Zr$_2$ZnAs [P2$_1$/m], (100) facet
functional: PET-MAD, on structures that it relaxed and DFT didn't
remark: on (100), with the saddle 2.05 eV below the gas
energy barrier for dissociating gaseous CO on the surface from a machine learning force field (MLFF), with structures optimised by the same model: 0.00 eV